diffusion of the O interstitial or interstitialcy along the (10-11) twin boundary in WC-type TaN
functional: DFT-r2SCAN
remark: not checked against measurements
point-defect segregation energy from bulk TaN (negative if exothermic): -3.23 eV